Task: estimate the MACE-MPA-0 (machine-learned potential) result for TiMn2B6 (R-3m).
Answer: energy of mixing from MnB2 and TiB2 in the P6/mmm structure 48.32 meV/atom